First-principles data

We ran PBE on the (110) facet of Fe3 Si1 [Fm$\bar{3}$m, No. 225] (d$_{slab}$ = 4.0 Å) and found that its electronic DOS in a window of about ±0.2 eV centered on the Fermi energy is 1.082 states/eV per atom, its degree of spin polarisation around E$_{F}$ is -55.86 % and its largest on-site spin moment is 2.682 Bohr magnetons.